Simulation summary

DFT-r2SCAN gives Rb2CdFCl3 (Immm) a mean clamped-ion dielectric constant of 2.574 and a long-wavelength refractive index n∞ averaged over polarisation directions of 1.604.